Computed values

Bi₄Te₂O₉Br₂ in P4mm; r2SCAN+rVV10; calculated density: 8.20 g/cm3; formation energy ΔE_cp relative to the most competing phases: 26 meV atom⁻¹; cohesive energy (E_coh): 3.84 eV/atom
PaXeF₉ in P1̄; r2SCAN+D4; calculated density: 4.99 g/cm3
Th₂Ta₃O₁₁ in Cm; r2SCAN meta-GGA; calculated density: 8.94 g/cm3; formation energy ΔE_cp relative to the most competing phases: 112 meV atom⁻¹; cohesive energy (E_coh): 7.56 eV/atom
Pb₂LuOsO₆ in P2₁/c; r2SCAN meta-GGA; calculated density: 10.62 g/cm3; formation energy ΔE_cp relative to the most competing phases: 21 meV atom⁻¹; cohesive energy (E_coh): 5.39 eV/atom
CsZnAlSe₃ in P222₁; r2SCAN meta-GGA; calculated density: 4.65 g/cm3; formation energy ΔE_cp relative to the most competing phases: 102 meV atom⁻¹; cohesive energy (E_coh): 3.34 eV/atom
K₄Li₂TlP₃ in Fmm2; r2SCAN+rVV10; calculated density: 2.85 g/cm3; cohesive energy (E_coh): 2.46 eV/atom
Ti₃Pt₅ in Ibam; GGA-PBE; calculated density: 14.83 g/cm3; formation energy ΔE_cp relative to the most competing phases: -33 meV atom⁻¹; cohesive energy (E_coh): 6.39 eV/atom; density of states at the Fermi level: 0.62 per eV per atom
Th7Sb4Te8 in Pm; r2SCAN+rVV10; calculated density: 8.78 g/cm3; formation energy ΔE_cp relative to the most competing phases: 60 meV atom⁻¹; cohesive energy (E_coh): 5.25 eV/atom; density of states at the Fermi level: 0.29 per eV per atom